PrAsTe (space group Pnma)
functional: r2SCAN+rVV10
E$_{form}$: -1.44 eV per atom

Cu$_3$Nb$_2$O$_8$ (space group P$\bar{1}$)
functional: DFT (r2SCAN)
E$_{form}$: -1.89 eV per atom